- trigonal SnP2O6F2 in P-3, sheet, 2 ML: r2SCAN+D3(BJ) cleavage energy 0.21 J/m2
- monoclinic Al6P5Sb in C2, Sb-site Ge (Ge_Sb), 1 out of 4: HSE06 hybrid DFT theoretical widest gap near the Fermi level 1.325 eV, theoretical gap between filled and empty levels 0.000 eV
- alpha-Ta2C in P-3m1, Pb substituting for Ta, 1 in 18: HSE06 hybrid DFT density of states within about 0.4 eV of the Fermi level 0.214 states/eV per atom
- tetragonal MnIr4 in I4/m: PBEsol+DMFT (remark: not the ground state) largest lasting moment of a d shell in the paramagnet 2.844 μB, largest instantaneous moment of a d shell 3.222 μB
- K2VBr6, (111) film, approximately 12 Å thick, indexed in the ordered unit cell, with Ag on the outermost K sites: DFT (PBEsol) magnetic moment 0.11 μB/atom
- α-PbO2-type GeO2 in Pbcn, Ge-site Te (Te_Ge), 1 out of 8: HSE06 hybrid DFT theoretical widest gap near the Fermi level 2.418 eV, theoretical gap between filled and empty levels 2.418 eV [lab value: undoped GeO2 (amorphous): optical gap 5.63 eV]
- monoclinic Sc6SeS5 in C2/m, (010) slab, 5.5 Å thick: r2SCAN+SOC work function 2.78 eV
- Ag2PdO2 in Immm, (010) surface, 9.0 Å film: r2SCAN meta-GGA theoretical band gap 0.00 eV